{"formula": "Co3Zn", "sg": "P-6m2", "xc": "r²SCAN", "N(E) within ~0.2 eV of EF [states/eV per atom]": 0.808, "⟨vF⟩ [10⁵ m/s]": 2.854, "spin polarization ratio near the Fermi energy [%]": -64.70, "largest local spin magnetic moment μ_spin [μB]": 1.928}
{"formula": "FeCoZn", "case": "film, in (110) orientation,, about 10 Å thick, with Rh for the outermost Co", "xc": "r²SCAN", "N(E) within ~0.2 eV of EF [states/eV per atom]": 0.494, "spin polarization ratio near the Fermi energy [%]": -36.59, "largest local spin magnetic moment μ_spin [μB]": 3.042}
{"formula": "Ti3AsSe3", "sg": "P63/m", "case": "(11-20) surface, 9.8 Å film", "xc": "rMS-RPBEl", "N(E) within ~0.2 eV of EF [states/eV per atom]": 0.538}
{"formula": "VPd3Cu2", "case": "film, in (101) orientation,, about 13 Å thick ({301} on the underlying tetragonal axes), with Au for the outermost Cu", "xc": "r²SCAN", "N(E) within ~0.2 eV of EF [states/eV per atom]": 0.698}